First-principles data

crystal	case	theory	remark	result
gas-phase dissociative electron attachment e⁻ + Si(nBu)Cl3 → SiCl3⁻ + nBu	-	CCSD(T)//ωB97X-D3(BJ)	not checked against measurements	thermochemical threshold energy at 0 K 1.04 eV
hexagonal lanthana	Ni at the La position (Ni_La), charge -2, spin 1/2, about C1 symmetry, nucleus: O with 1 Ni at 2.10 Å and 5 La at 2.58 to 2.84 Å, 2.1 Å from the atom with the most spin	DD-PBE0 on HSE06 geometries	-	isotropic ¹⁷O hyperfine coupling a -29.4 MHz; axial ¹⁷O hyperfine coupling b (A∥ = a + 2b) -7.97 MHz; quadrupole coupling eQVzz/h of ¹⁷O -1.62 MHz; net spin on the atom (in its Voronoi cell) 0.041 electrons